Calculated properties

gaseous AlH3(py)⁺ (doublet, cation of: trihydrido(pyridine)aluminium) was studied in ωB97X-D3(BJ), where its θ_max(H–Al–N) equals 114 °.